DFT results

| compound | case | functional | remark | ⁶⁷Zn NQCC (C_Q) [MHz] | EFG tensor asymmetry |
|---|---|---|---|---|---|
| melt-quenched amorphous InGaZnO4 (quench rate 3 K/ps) | Zn atom (bonded to 5 O; 1.96 Å from the defect) at an O vacancy (charge +2; the missing O was bonded to 2 In, 1 Ga and 1 Zn; nearest metals Zn at 2.0 Å, In at 2.4 Å, Ga at 2.6 Å, In at 2.8 Å and Zn at 3.2 Å) | r2SCAN | such values missed their lab check; a learned potential made the glass | 24.7 | 0.71 |